Formula  Space group  System  Method  Remark  Substitutional energy [eV]
kesterite Cu2ZnGeS4  I-4  Hf substituting for Cu (site 1 of 2), 1 in 10  GGA-PBEsol  -  0.4
hexagonal hafnium diboride  -  Ni replacing Hf, 1 of 8 replaced  HSE  -  4.9
Pt3Al  P4/mbm  W substituting for Pt (site 3 of 3), 1 in 24  AM05  doubtful: it includes the strain energy of another functional's geometry  1.1
Pb3CdSnTe5  Cm  Bi substituting for Pb (site 2 of 3), 1 in 9  HSE  -  0.9
Sc2HfRh9  P4/mmm  Zr substituting for Sc, 1 in 8  HSE  -  -0.4
barium gallate  Ama2  Ge replacing Ga, 1 of 12 replaced  r²SCAN  -  2.3
WMo2Cr intermetallic  P4/mmm  Nb replacing Mo, 1 of 16 replaced  GGA-PBEsol  -  -0.2
RbFeS2O8  P-3  N replacing O (4-fold site), 1 of 24 replaced  r²SCAN  not the ground state  5.4
anti-CdI2-type dititanium oxide  -  P replacing O, 1 of 9 replaced  HSE  -  4.8
Ti4Co7Ge6  Im-3m  Ga substituting for Co (6-fold site), 1 in 14  LDA  doubtful: it includes the strain energy of another functional's geometry  3.3
La2Ir2Cu intermetallic  C2/m  Hf replacing La, 1 of 12 replaced  vdW-DF2  doubtful: it includes the strain energy of another functional's geometry  0.6
YSc2ZrSb2 (yttrium scandium zirconium antimonide)  I4mm  W replacing Zr, 1 of 5 replaced  GGA-PBEsol  -  3.3
Pd2B (palladium boride)  Pnnm  Ti replacing Pd, 1 of 16 replaced  TM  doubtful: it includes the strain energy of another functional's geometry  0.3
Hf3Zr2S9Se  P3m1  Cl substituting for S (site 7 of 9), 1 in 27  HSE06+D3(BJ)  doubtful: it includes the strain energy of another functional's geometry  0.3
Heusler TiCu2Al  -  Ta replacing Ti, 1 of 8 replaced  r²SCAN  -  1.1
Ag2TlAlS4 (silver thallium aluminum sulfide)  I-4  In replacing Al, 1 of 4 replaced  PET-OMat-S+D3(BJ) (machine-learned potential)  -  1.4
ZrPt3S3Se5  Pm  Cl replacing S (next to 2 Pt and 1 Zr), 1 of 6 replaced  rev-vdW-DF2  -  0.1
Ca2NiSn2 intermetallic  C2/m  As replacing Sn (9-fold site), 1 of 12 replaced  vdW-DF-cx  doubtful: it includes the strain energy of another functional's geometry  -1.0
ReSTe  F-43m  Cd replacing Re, 1 of 16 replaced  PET-OMAD-S (machine-learned potential)  -  1.9
Zr6N5  C2/m  O substituting for N (site 1 of 3), 1 in 15  GGA-PBEsol  -  -1.1
MgYAl4 intermetallic  P-3m1  Au replacing Mg, 1 of 6 replaced  PET-OMAD-S (machine-learned potential)  -  -0.2
delta-Al3Ni2  P-3m1  Ga replacing Ni, 1 of 12 replaced  SevenNet-l3i5 (machine-learned potential)  -  1.7
Sc3RuAl3Sn2 intermetallic  P-62m  Hf replacing Sc, 1 of 9 replaced  r2SCAN+SOC  doubtful: it includes the strain energy of another functional's geometry  0.6
Ba6Ni5O15 (barium nickel oxide)  R32  Ga replacing Ni (site 2 of 3), 1 of 5 replaced  r²SCAN  -  -2.3